We ran CHGNet 0.3.0 (machine-learned potential) on aluminum sulfide (Al2S3) (space group R-3, #148) (same cell size and shape as Cr2S3) (remark: without LO-TO splitting) and found that its ω_max(Γ) is 474 cm⁻¹.
When FeMnSbO6 (space group P42nm, #102) is calculated with PBE+U, the maximum spin magnetic moment on a single atom is 4.310 μB.
We ran DFT-PBE on Re4Se3Te5 (space group P3m1, #156) (remark: doubtful: it includes the strain energy of another functional's geometry) and found that its E_form is 0.17 eV per atom.
We ran DFT-r2SCAN on C15 HfZn2 and found that its density of states within about 0.2 eV of the Fermi energy is 1.052 states/eV per atom.